First-principles data

When the In-S pair (In$_{\mathrm{Hf}}$–S$_{\mathrm{O}}$) in monoclinic hafnium dioxide (defect charge +1, O site with CN = 3, host d(O–Hf) = 2.04–2.14 Å) is calculated with r2SCAN, the net atomic charge from Bader analysis for one O atom 4.8 Å from the center of the defect is -1.33 e, the net atomic charge from Bader analysis for one O atom 4.9 Å from the center of the defect is -1.34 e, the net atomic charge from Bader analysis for one O atom 5.2 Å from the center of the defect is -1.34 e and the net atomic charge from Bader analysis for one Hf atom 5.4 Å from the center of the defect is 2.66 e. We ran r2SCAN on Hf on Si's site next to a vacancy of O in alpha-quartz SiO2 (space group P3221) (charge +2, atom: O with 1 Si at 1.61 Å and 1 Hf at 1.94 Å, 1.9 Å from the defect) and found that its net Bader charge on O in the ground state is -1.38 e and its Bader charge difference Δq of O (defective minus pristine crystal) is 0.24 e. When the N-vacancy pair (N$_{\mathrm{O}}$–V$_{\mathrm{Al}}$) in rhombohedral perovskite lanthanum aluminum oxide (q = +2) is calculated with r2SCAN, the average Bader charge of 2 O atoms 3.1 Å from the defect center is -1.56 e, the net atomic charge from Bader analysis for one O atom 3.3 Å from the center of the defect is -1.45 e, the net atomic charge from Bader analysis for one Al atom 4.0 Å from the center of the defect is 2.50 e, the net atomic charge from Bader analysis for one La atom 4.1 Å from the center of the defect is 2.15 e and the net atomic charge from Bader analysis for one O atom 4.4 Å from the center of the defect is -1.58 e. We ran r2SCAN on r2SCAN+rVV10 geometries on an O atom (in OH; bonded to H, and to 3 Cu of the surface) of the adsorbed product of the step H2O → OH* + H* (H2O dissociates at a bond to H) on bare Cu(111) (coverage 1.14 per nm²) (remark: the product may have lower forms) and found that its O Bader charge (ground state) is -1.26 e, its Bader charge of O with the core hole (hole charge included) is -0.87 e and its change in adsorbate Bader electron population from the ground state to the core-hole state (overestimates electron transfer) is 0.46. We ran r2SCAN on r2SCAN+rVV10 geometries on a surface O atom (bonded to 2 Zn, and to Al of the adsorbate; 1.6 Å below the adsorbate-free surface's top heavy atom) beside reacted AlCl3 (split into AlCl2 (on F and O) and Cl (on Zn)) on fluorinated wurtzite ZnO(10$\bar{1}$0) with 11.9 F per nm² (adsorbed at an areal density of 0.75/nm²) (remark: the surface is metastable, as it has a lower form; other products may be lower) and found that its O Bader charge (ground state) is -1.41 e and its Bader charge of O with the core hole (hole charge included) is -0.85 e. We ran r2SCAN on r2SCAN+rVV10 geometries on a surface O atom (bonded to H and 2 Al, and to Al of the adsorbate; 0.1 Å above the adsorbate-free surface's top heavy atom) beside the adsorbed product of the step (O)2AlCl* + H2O → (O)2Al(OH)* + HCl (earlier: AlCl3 monomer binds at O-H and loses Cl as HCl, then the grafted group loses Cl as HCl to another O-H) on hydroxyl-covered (0001) face of alpha-Al$_2$O$_3$ bearing 15.3 bridged OH groups per square nanometre (adsorbed at an areal density of 0.73/nm²) (remark: the product may have lower forms) and found that its O Bader charge (ground state) is -1.52 e and its Bader charge of O with the core hole (hole charge included) is -0.93 e. We ran r2SCAN on the Sr-H pair (Sr$_{\mathrm{Hf}}$–H$_{\mathrm{i}}$) in HfZrO$_4$ (HZO) (space group Pc, No. 7) (defect with net charge -3 in the polar orthorhombic polymorph, (001) planes occupied alternately by hafnium and zirconium) and found that its net atomic charge from Bader analysis for one O atom 3.1 Å from the center of the defect is -1.34 e, its net atomic charge from Bader analysis for one O atom 3.3 Å from the center of the defect is -1.32 e, its average Bader charge of 3 O atoms 3.4 Å from the defect center is -1.34 e, its net atomic charge from Bader analysis for one O atom 3.6 Å from the center of the defect is -1.35 e, its net atomic charge from Bader analysis for one Hf atom 3.7 Å from the center of the defect is 2.64 e and its net atomic charge from Bader analysis for one O atom 4.3 Å from the center of the defect is -1.30 e. When a surface O atom (bonded to 3 La, and to Si of the adsorbate; 0.6 Å above the adsorbate-free surface's top heavy atom) beside reacted SiHCl3 (split into Cl2HSi (on La and O) and Cl (on La)) on bare h-La$_2$O$_3$(0001) (adsorbed at an areal density of 0.83/nm²) is calculated with r2SCAN on r2SCAN+rVV10 geometries (remark: other products may be lower; a little less sure, as it converged slowly), the Bader charge of O with the core hole (hole charge included) is -0.91 e. When the Al-Ge pair (Al$_{\mathrm{Zr}}$–Ge$_{\mathrm{Zr}}$) in m-zirconium oxide (q = -3) is calculated with r2SCAN, the partial charge q from Bader analysis of one O atom 3.0 Å away from the defect center, the higher in signed value of 2 types there is -1.31 e, the net atomic charge from Bader analysis for one O atom 3.1 Å from the center of the defect is -1.31 e, the net atomic charge from Bader analysis for one O atom 3.2 Å from the center of the defect is -1.30 e, the Bader charge on a single O atom at 3.3 Å from the defect centre, the lower of 2 distinct values there is -1.44 e, the partial charge q from Bader analysis of one O atom 3.3 Å away from the defect center, the higher in signed value of 2 types there is -1.31 e and the net atomic charge from Bader analysis for one O atom 3.8 Å from the center of the defect is -1.42 e. When the Al-F pair (Al$_{\mathrm{Y}}$–F$_{\mathrm{O}}$) in cubic yttrium(III) oxide (space group Ia$\bar{3}$, No. 206) (defect charge -1, Y site with CN = 6, host d(Y–O) = 2.25–2.33 Å) is calculated with r2SCAN, the net atomic charge from Bader analysis for one O atom 2.0 Å from the center of the defect is -1.58 e, the net atomic charge from Bader analysis for one O atom 2.2 Å from the center of the defect is -1.58 e, the net atomic charge from Bader analysis for one O atom 2.5 Å from the center of the defect is -1.59 e, the net atomic charge from Bader analysis for one O atom 2.6 Å from the center of the defect is -1.43 e, the net atomic charge from Bader analysis for one O atom 2.7 Å from the center of the defect is -1.44 e and the average Bader charge of 2 Y atoms 3.3 Å from the defect center is 2.21 e. When a surface O atom (bonded to H and Ta, and to Hf of the adsorbate; donating an H bond to O; 1.1 Å below the adsorbate-free surface's top heavy atom) beside the adsorbed product of the step O-Hf(NEtMe)3* + H2O → O-Hf(NEtMe)2(OH)* + HNEtMe (earlier: Hf(NEtMe)4 binds at O-H and loses NEtMe as HNEtMe) on non-crystalline Ta$_2$O$_5$ carrying 4.7 OH per nm² of surface (adsorbed at an areal density of 0.79/nm²) is calculated with r2SCAN on r2SCAN+rVV10 geometries (remark: one small patch, and a learned potential made the glass; the surface is metastable, as it has a lower form; the product may have lower forms), the O Bader charge (ground state) is -1.32 e and the Bader charge of O with the core hole (hole charge included) is -0.99 e. When an additional O atom in a-Ni$_{50}$Ta$_{50}$ (single cell, most stable site, Ta neighbors at 2.13, 2.21, 2.22, 2.25, 2.25, 2.27 Å) is calculated with r2SCAN (remark: a learned potential made the glass), the O Bader charge is -1.39 e, the est. partial vol. of O is 3.2 Å^3 and the maximum host-atom displacement (Ta atom) is 0.40 Å. We ran r2SCAN on the H-H pair (H$_{\mathrm{i}}$–H$_{\mathrm{i}}$) in α-quartz germanium oxide (space group P3$_1$21, No. 152) (charge 0, atom: O with 2 Ge at 1.74 to 1.75 Å, 2.2 Å from the defect) and found that its net Bader charge on O in the ground state is -1.27 e and its Bader charge difference Δq of O (defective minus pristine crystal) is -0.01 e. We ran r2SCAN on r2SCAN+rVV10 geometries on a surface O atom (bonded to 2 Ti, and to Cl of the adsorbate; 0.1 Å above the adsorbate-free surface's top heavy atom) beside reacted ClF3 (split into ClF2 (on O) and F (on Ti)) on clean anatase-TiO$_2$(101) slab (adsorbed at an areal density of 0.86/nm²) (remark: other products may be lower) and found that its O Bader charge (ground state) is -0.98 e and its Bader charge of O with the core hole (hole charge included) is -0.65 e. When the P-Si pair (P$_{\mathrm{Si}}$–Si$_{\mathrm{Hf}}$) in HfSiO$_4$ (hafnium orthosilicate) (space group I4$_1$/amd, No. 141) (q = +1) is calculated with r2SCAN, the net atomic charge from Bader analysis for one O atom 3.1 Å from the center of the defect is -1.48 e, the average Bader charge of 2 O atoms 3.4 Å from the defect center is -1.56 e, the average Bader charge of 2 Si atoms 4.1 Å from the defect center is 3.18 e, the net atomic charge from Bader analysis for one Si atom 4.3 Å from the center of the defect is 3.18 e and the net atomic charge from Bader analysis for one Hf atom 4.8 Å from the center of the defect is 2.74 e. We ran r2SCAN on r2SCAN+rVV10 geometries on an O atom (bonded to H, and to 2 Pt of the surface) of intact adsorbed OH on pristine platinum (111) substrate (adsorbed at an areal density of 0.94/nm²) and found that its O Bader charge (ground state) is -0.99 e, its Bader charge of O with the core hole (hole charge included) is -0.79 e and its change in adsorbate Bader electron population from the ground state to the core-hole state (overestimates electron transfer) is 0.61.